Simulation summary

orthorhombic Ba2SiS4 in No. 62
functional: r2SCAN+rVV10
second-order elastic constant C44: 11.7 GPa
second-order elastic constant C55: 16.7 GPa
second-order elastic constant C66: 25.8 GPa

monoclinic Cd2FeIrO6 in No. 14
functional: r2SCAN+U
formation energy relative to the convex hull: 56 meV/atom
mass density: 8.42 g/cc
energy of formation including the spin-orbit interaction: -1.275 eV per atom

C5H6ClN3O2 in P-1
functional: r2SCAN+rVV10
formation energy from the elements: -0.1 eV per atom

rhombohedral Na4Sc3MoO8 in No. 166
functional: r2SCAN+U
paramagnetic Curie temperature θp: -29 K

tetragonal MnCrSnO6 in No. 102
functional: r2SCAN+U
formation energy relative to the convex hull: 67 meV/atom
mass density: 5.79 g/cc
energy of formation including the spin-orbit interaction: -1.895 eV per atom

orthorhombic Na2BaNb2O7 in No. 44
functional: r2SCAN
atomic volume: 14 Å³ per atom

tetragonal YRh2P2 in No. 129
functional: r2SCAN
nearest-neighbour Rh–P distance: 2.31 Å
nearest-neighbour Y–P distance: 3.07 Å

monoclinic Li3YBi2Se6 in No. 12
functional: r2SCAN
nearest-neighbour Li–Se distance: 2.79 Å
nearest-neighbour Y–Se distance: 2.88 Å
nearest-neighbour Bi–Se distance: 2.92 Å

Cs2CaPd3F12 in R-3m
functional: r2SCAN
electronic density of states at the Fermi level N(EF): 0.055 per eV per atom

tetragonal Mn2RhPd9 in No. 123
functional: r2SCAN
Mn 3d orbital occupancy per atom: 5.4
centre of gravity of the occupied Mn 3d states with respect to the Fermi energy: -2.84 eV
Rh 4d orbital occupancy per atom: 8.2
centre of gravity of the occupied Rh 4d states with respect to the Fermi energy: -2.39 eV
Pd 4d orbital occupancy per atom: 9.3
centre of gravity of the occupied Pd 4d states with respect to the Fermi energy: -2.74 eV

hexagonal Sc4C2SbSe in No. 187
functional: r2SCAN
Fermi-level DOS projected onto Sc 3d orbitals (per eV per Sc atom): 0.25
Fermi-level DOS projected onto C 2p orbitals (per eV per C atom): 0.010
Fermi-level DOS projected onto Sb 5s orbitals (per eV per Sb atom): 0.012
Fermi-level DOS projected onto Sb 5p orbitals (per eV per Sb atom): 0.32
Fermi-level DOS projected onto Se 4p orbitals (per eV per Se atom): 0.009

triclinic C11H12N4O in No. 2
functional: r2SCAN+rVV10
mean Bader charge on carbon atoms: 0.35 e
mean Bader charge on hydrogen atoms: 0.14 e
mean Bader charge on oxygen atoms: -1.27 e
mean Bader charge on nitrogen atoms: -1.06 e

orthorhombic Zr6NbZn5 in No. 71
functional: r2SCAN
electronic density of states at the Fermi level N(EF): 0.88 per eV per atom

tetragonal Ti3NiGa2 in No. 123
functional: r2SCAN
Drude plasma energy ħΩ_p: 3.42 eV
Fermi velocity vF (rms): 3.08 ×10⁵ m/s
electrical resistivity times electron MFP: 14.3 ×10⁻¹⁶ Ω m²
minimum plasma frequency: 2.17 eV
plasma frequency along the direction where it is highest: 3.89 eV
ρλ product along the best axis: 11.2 ×10⁻¹⁶ Ω m²

La2CuZnSi2 in P-6m2
functional: r2SCAN
reflectance (λ = 450 nm): 41 %
reflectance (λ = 550 nm): 44 %
reflectance (λ = 633 nm): 49 %
reflectance (λ = 650 nm): 49 %

orthorhombic SrZnOTe in No. 36
functional: r2SCAN
Zn 3d orbital occupancy per atom: 9.9
zinc 3d band centre (filled states only, valence band top at zero): -6.13 eV
O 2p orbital occupancy per atom: 5.4
oxygen 2p band centre (filled states only, valence band top at zero): -2.74 eV
Te 5s orbital occupancy per atom: 1.9
tellurium 5s band centre (filled states only, valence band top at zero): -10.31 eV

monoclinic ZrNbTe3 in No. 12
functional: r2SCAN+rVV10
Fermi-level DOS projected onto Zr 4d orbitals (per eV per Zr atom): 0.45
Fermi-level DOS projected onto Nb 4d orbitals (per eV per Nb atom): 0.47
Fermi-level DOS projected onto Te 5s orbitals (per eV per Te atom): 0.007
Fermi-level DOS projected onto Te 5p orbitals (per eV per Te atom): 0.13

rhombohedral Li2PbSnCl6 in No. 146
functional: r2SCAN+rVV10
atomic volume: 24 Å³ per atom

RbYHgO3 in P21/m
functional: r2SCAN with spin–orbit coupling
spin splitting of the valence band: 0.00 meV
spin-splitting coefficient αVB: 0.00 eV Å
SOC-induced conduction-band spin splitting: 0.00 meV
spin-splitting coefficient αCB: 0.00 eV Å

monoclinic Cs3ZnF6 in No. 12
functional: HSE06
calculated direct gap Eg^dir: 0.62 eV

orthorhombic RaCuTe2O7 in No. 40
functional: r2SCAN
magnetic moment per atom: 0.0 μB per atom

tetragonal SrCaAg in No. 107
functional: r2SCAN
real part of the dielectric function at 633 nm: -10
ε″(633 nm): 5.4

triclinic Eu4NiTi3O12 in No. 2
functional: r2SCAN+U
saturation magnetization: 1.19 T
spin polarization ratio at the Fermi level: 100 %

rhombohedral HfFe3Co8Ga4 in No. 166
functional: r2SCAN
density of states at the Fermi level with spin-orbit coupling: 0.42 per eV per atom

monoclinic Cu2AuGe4 in No. 12
functional: r2SCAN
second-order elastic constant C11: 131 GPa
second-order elastic constant C12: 91.7 GPa
second-order elastic constant C13: 71.6 GPa
second-order elastic constant C22: 131 GPa
second-order elastic constant C23: 71.9 GPa
second-order elastic constant C33: 175 GPa

tetragonal TaNb4C4 in No. 87
functional: r2SCAN
absorptive part ε2 of the interband dielectric function averaged from 800 to 2500 nm: 38

tetragonal Y2ScAlC in No. 123
functional: r2SCAN
atomic volume: 22 Å³ per atom

tetragonal ordered Ba0.5Ca0.5Mg in No. 123
functional: r2SCAN
Ba 5p orbital occupancy per atom: 6.0
centre of gravity of the occupied Ba 5p states with respect to the Fermi energy: -14.19 eV

monoclinic K3UO4 in No. 13
functional: HSE06
highest U on-site moment magnitude within atom-centered spheres: 0.86 μ_B

Sr2Fe2O5 in Ima2
functional: r2SCAN+U
largest local spin moment inside an integration sphere: 3.89 μ_B
relative energy of the lowest-lying non-altermagnetic spin structure (lowest altermagnet taken as zero): -32 meV per magnetic atom
observed: Sr2Fe2O5 (Pnma): ordered moment 4.5 μB (for Fe, 77 K)

tetragonal Ni5GeP in No. 123
functional: r2SCAN
Drude plasma energy ħΩ_p: 3.72 eV
Fermi velocity vF (rms): 3.16 ×10⁵ m/s
electrical resistivity times electron MFP: 12.7 ×10⁻¹⁶ Ω m²
minimum plasma frequency: 3.59 eV
plasma frequency along the direction where it is highest: 3.97 eV
ρλ product along the best axis: 12.0 ×10⁻¹⁶ Ω m²

hexagonal Na3Ca3AlSb4 in No. 186
functional: r2SCAN+rVV10
ab-plane effective electron mass: 0.41 m_e
electron mass parallel to the c-axis: 0.60 m_e